r2SCAN with spin–orbit coupling run on V-Mn-Pd compound V2MnPd6 (C2/m) finished: orbital moment of V with magnetisation in the [1 0 −0.23] direction = 0.010 μB, orbital moment of Mn with magnetisation in the [1 0 −0.23] direction = 0.014 μB, V orbital moment for magnetization along the b axis = 0.006 μB, Mn orbital moment for magnetization along the b axis = 0.014 μB
r2SCAN with spin–orbit coupling run on Ni-Pt compound NiPt3 (R-3m) finished: orbital moment of Ni for c-axis magnetisation = 0.041 μB, orbital moment per Ni atom (M ∥ a) = 0.004 μB
r2SCAN with spin–orbit coupling run on Ta-Fe-Pd compound Ta2FePd (P4/mmm) finished: orbital moment per Ta atom (M ∥ a) = 0.010 μB
r2SCAN with spin–orbit coupling run on Ni4Rh (I4/m) finished: orbital moment of Rh for c-axis magnetisation = 0.058 μB, orbital moment per Rh atom (M ∥ a) = 0.052 μB